First-principles data

HfSSe, neutral vacant Se site (site 1 of 3) in a sheet, periodic cell with 27 atoms by GGA-PBEsol → work function Φ 4.98 eV
ordered In0.6Al0.4P0.8As0.2(11-20) surface (R3m), 4.0-Å-thick slab by PBEsol+D3(BJ) → ionisation energy 5.47 eV
Sn(110) surface (Fm-3m), 8.4-Å-thick slab by GGA-PBEsol → work function Φ 4.10 eV [experimental value: Sn (phase not stated): work function = 4.42 eV (polycrystal, less well substantiated, contact potential difference)]
Ga3AlP4 (R3m), Cd substituting for Al, 1 in 4 by PBEsol+D3(BJ) → theoretical max. energy gap near E_F 1.274 eV, theoretical gap between the highest occupied and lowest unoccupied levels 0.000 eV